First-principles data

| Formula | Space group | System | Theory | Remark | Result | lab value |
|---|---|---|---|---|---|---|
| RhPt5 intermetallic | Cmmm | (100) facet, 7.8 Å slab | HSE12 | - | electronic density of states near the Fermi level (within about 0.2 eV) 0.853 states/eV per atom | - |
| W5As4 (tungsten arsenide) | I4/m | (110) facet, 6.8 Å slab | HISS | - | electronic density of states near the Fermi level (within about 0.2 eV) 0.388 states/eV per atom | - |
| Sc2SnN (scandium tin nitride) | - | (11-20) thin film, ≈10-Å-thick layer with the outermost Sc substituted by Al, indices in the ordered crystal's lattice basis | HSE06 | - | electronic density of states near the Fermi level (within about 0.2 eV) 0.249 states/eV per atom | - |
| β-Mn-type Mo3Al2C(001) slab | - | 5.1 Å slab | HSE06 | - | electronic density of states near the Fermi level (within about 0.2 eV) 0.524 states/eV per atom | - |
| Co2Pt6Ni intermetallic | Fmmm | - | BEEF-vdW | - | electronic density of states near the Fermi level (within about 0.2 eV) 0.948 states/eV per atom; spin polarisation of the electronic states near the Fermi level -53.89 %; max. atomic spin moment m_s 2.015 μB | - |
| HfAgZn intermetallic | I4mm | (110) facet, 10.8 Å slab | PBEsol | - | electronic density of states near the Fermi level (within about 0.2 eV) 0.698 states/eV per atom | - |
| HfPd2Ag intermetallic | P4/mmm | (110) facet, 12.0 Å slab | HSE06 | - | electronic density of states near the Fermi level (within about 0.2 eV) 0.327 states/eV per atom | - |
| FePt3 | I4/mmm | - | r2SCAN | - | electronic density of states near the Fermi level (within about 0.2 eV) 0.833 states/eV per atom; Fermi velocity averaged over the Fermi surface 3.243 10⁵ m/s; spin polarisation of the electronic states near the Fermi level -20.74 %; max. atomic spin moment m_s 3.434 μB | FePt3 (phase not stated): ordered moment 3.3 μB (for Fe) |
| Pt5In intermetallic | - | (010) thin film, approximately 12 Å thick, with Ni on the outermost Pt sites | r2SCAN | - | electronic density of states near the Fermi level (within about 0.2 eV) 0.882 states/eV per atom; spin polarisation of the electronic states near the Fermi level -57.22 %; max. atomic spin moment m_s 0.841 μB | - |
| ordered TaNiGe0.5Si0.5(010) slab | Pmc21 | 7.1 Å slab | PBEsol | - | electronic density of states near the Fermi level (within about 0.2 eV) 0.845 states/eV per atom | - |
| Hf3Zr2CN4(110) slab | I4mm | 6.8 Å slab | HSE06 | doubtful | electronic density of states near the Fermi level (within about 0.2 eV) 0.196 states/eV per atom | - |
| Pd2NiAu intermetallic | R-3m | (11-20) facet, 5.5 Å slab | PBEsol | - | electronic density of states near the Fermi level (within about 0.2 eV) 1.430 states/eV per atom; spin polarisation of the electronic states near the Fermi level -70.67 %; max. atomic spin moment m_s 1.002 μB | - |
| Ta4FeRh intermetallic | - | (101) thin film, approximately 8 Å thick, with Co on the outermost Fe sites | PBEsol | - | electronic density of states near the Fermi level (within about 0.2 eV) 1.137 states/eV per atom | - |
| CuSn2 intermetallic | Fm-3m | - | r2SCAN+SOC | doubtful | electronic density of states near the Fermi level (within about 0.2 eV) 0.470 states/eV per atom; Fermi velocity averaged over the Fermi surface 10.81 10⁵ m/s | - |
| TiIrPdCu | F-43m | (110) surface, 4.3 Å film | PBEsol | - | electronic density of states near the Fermi level (within about 0.2 eV) 0.623 states/eV per atom | - |
| Sr2NiH5 (strontium nickel hydride) | I4mm | (100) facet, 10.3 Å slab | optB88-vdW | - | electronic density of states near the Fermi level (within about 0.2 eV) 0.340 states/eV per atom | - |
| MgCo2B2 (magnesium cobalt boride) | I4/mmm | - | AM05 | - | electronic density of states near the Fermi level (within about 0.2 eV) 0.284 states/eV per atom | - |
| Rh2Co3Ni intermetallic | P3m1 | - | vdW-DF-cx | - | electronic density of states near the Fermi level (within about 0.2 eV) 1.231 states/eV per atom; spin polarisation of the electronic states near the Fermi level -19.21 %; max. atomic spin moment m_s 1.653 μB | - |
| ordered Hf0.25Ti1.75N(010) slab | Imm2 | 6.9 Å slab | PBEsol | - | electronic density of states near the Fermi level (within about 0.2 eV) 0.867 states/eV per atom | - |
| InGa4Bi | - | (11-20) film, about 7 Å thick | N12 | doubtful | electronic density of states near the Fermi level (within about 0.2 eV) 0.416 states/eV per atom | - |
| Ta5Fe intermetallic | P4/mmm | (101) facet, 6.0 Å slab | r2SCAN | - | electronic density of states near the Fermi level (within about 0.2 eV) 0.956 states/eV per atom; spin polarisation of the electronic states near the Fermi level -8.21 %; max. atomic spin moment m_s 2.295 μB | - |
| Nb5Ga3 intermetallic | - | (101) thin film, roughly 11 angstroms thick | PBEsol | - | electronic density of states near the Fermi level (within about 0.2 eV) 0.880 states/eV per atom | - |
| La2Pd6P (lanthanum palladium phosphide) | R-3m | (0001) facet, 5.7 Å slab | r2SCAN+SOC | - | electronic density of states near the Fermi level (within about 0.2 eV) 0.473 states/eV per atom | - |
| Ti2Ta | P6/mmm | - | HSE06 | - | electronic density of states near the Fermi level (within about 0.2 eV) 0.908 states/eV per atom; Fermi velocity averaged over the Fermi surface 3.733 10⁵ m/s | - |